Formula & Symmetry & Case & Method & Remark & Result \\
\hline
Cs$_{4}$HgP$_{2}$ & R-3m & - & GAM & - & theoretical band gap 0.5 eV \\
BaSr$_{2}$Mg & Fm-3m & - & vdW-DF3-opt2 & - & volume 43 Å³/atom \\
Al$_{2}$CO & P-4m2 & +1.5% equibiaxial strain in (001) & revM11 & - & theoretical smallest direct gap 7.819 eV \\
Sr3W2O9 & R-3m & - & r2SCAN+D3(BJ) & - & mean electronic relative permittivity 4.415; long-wavelength refractive index (mean over directions) 2.101; birefringence (extraordinary less ordinary index) -0.114 \\
Al$_{3}$InNP$_{3}$ & Cm & - & vdW-DF-cx & doubtful: it includes the strain energy of another functional's geometry & energy of formation -0.6 eV/atom \\
Sc$_{4}$NiIr$_{3}$ & I4/mmm & - & PET-OMat-S (machine-learned potential) & without LO-TO splitting & top optical phonon 327 cm-1 \\
Ir$_{2}$Si & Fm-3m & - & HSE & - & lowest optical phonon at the zone centre (negative if imaginary) 154.2 cm⁻¹ \\
PoSe2 & C2/m & - & SG4 & - & theoretical smallest direct gap 0.855 eV \\
Sc$_{7}$InN$_{8}$ & P4/mmm & - & r²SCAN & - & hole mass (harmonic mean over directions) 0.386 m_e \\
V6Mn4CoPd & I4/mmm & - & PBEsol+DMFT & - & largest lasting moment of a d shell in the paramagnet 0.913 μB; largest instantaneous moment of a d shell 2.024 μB; mass enhancement of the quasiparticles 1.800 \\
ferroelectric orthorhombic HfO$_{2}$ & - & - & r²SCAN & - & longest distance from Hf to its first shell of neighbours 2.234 Å \\
LaCuO$_{3}$ & Ama2 & - & GGA-PBEsol & - & transverse speed of sound in a polycrystal 2.981 km/s; elastic Debye temperature 415.6 K \\
WRu3Al2 & P4/mmm & -2% biaxial strain in the (100) plane & HSE & - & density of states within about 0.2 eV of the Fermi level 0.287 states/eV per atom; mean in-plane stress, positive in tension -8.430 GPa \\
Heusler ZrCu$_{2}$In & - & at 4 gigapascals & PET-OMAD-S (machine-learned potential) & - & bulk modulus 138 GPa \\
Cu$_{2}$B$_{2}$STe$_{2}$Se & C2 & - & r²SCAN & doubtful & static permittivity 11 \\
CsRbZn2P2 & P-3m1 & - & r²SCAN & - & theoretical smallest direct gap 1.107 eV \\